First-principles data

We ran r2SCAN+U on monoclinic lithium copper fluoride (LiCuF$_3$) in Cc and found that its electrons per atom (filled shells, Cu 3d) is 9.1, its band centre from the valence band top (filled shells, Cu 3d) is -2.77 eV, its electrons per atom (filled shells, F 2p) is 5.8 and its band centre from the valence band top (filled shells, F 2p) is -2.99 eV. We ran r2SCAN on BaPt2Ge2 in C2/m and found that its electrons per atom (filled shells, Ge 4p) is 3.0 and its band centre from the Fermi level (filled shells, Ge 4p) is -3.35 eV. We ran r2SCAN on monoclinic LiCmP$_4$O$_{12}$ in C2/c and found that its electrons per atom (filled shells, Cm 6d) is 1.1, its band centre from the valence band top (filled shells, Cm 6d) is -4.06 eV, its electrons per atom (filled shells, Cm 5f) is 7.1, its band centre from the valence band top (filled shells, Cm 5f) is -0.36 eV, its electrons per atom (filled shells, P 3p) is 1.1 and its band centre from the valence band top (filled shells, P 3p) is -6.28 eV. When hexagonal dysprosium iron gallium selenide (Dy$_3$FeGaSe$_7$) in P6$_3$ is calculated with r2SCAN, the electrons per atom (filled shells, Dy 5d) is 1.8, the electrons per atom (filled shells, Fe 3d) is 6.4, the band centre from the valence band top (filled shells, Fe 3d) is -3.21 eV, the electrons per atom (filled shells, Ga 4s) is 1.0, the band centre from the valence band top (filled shells, Ga 4s) is -7.94 eV and the electrons per atom (filled shells, Ga 4p) is 1.8.